DFT results

SrPd$_2$Ga$_3$ (space group #191) by DFT-r2SCAN -> shear modulus G 41 GPa, Young's modulus (Y) 108 GPa
FeNi$_4$ (space group #65) by DFT-r2SCAN -> shear modulus G 106 GPa, Young's modulus (Y) 273 GPa
CaCu$_{12}$ (space group #139) by DFT-r2SCAN -> shear modulus G 45 GPa, Young's modulus (Y) 121 GPa
Ba$_4$Au$_7$GaF$_{32}$ (space group #1) by DFT-r2SCAN -> shear modulus G 10 GPa, Young's modulus (Y) 26 GPa
NaSrFeF6 (space group P212121) by DFT-PBEsol -> shear modulus G 18 GPa, Young's modulus (Y) 48 GPa
Li$_6$Co$_5$(P$_2$O$_7$)$_4$ (space group #2) by r2SCAN+U -> shear modulus G 49 GPa, Young's modulus (Y) 125 GPa
MgZr2In5 (space group P4/mmm) by DFT-r2SCAN -> shear modulus G 39 GPa, Young's modulus (Y) 100 GPa
LiPd2Sb2 (space group C2/m) by DFT-r2SCAN -> shear modulus G 35 GPa, Young's modulus (Y) 92 GPa